{"compound": "tetragonal Cu2Co2MoTi3", "space_group": "P4mm, No. 99", "method": "DFT-LDA", "calculated band gap [eV]": 0.00}
{"compound": "trigonal WAlInO6", "space_group": "P-31c, No. 163", "system": "+2.4% biaxial strain in the (11-20) plane", "method": "PBE0", "calculated band gap [eV]": 4.69}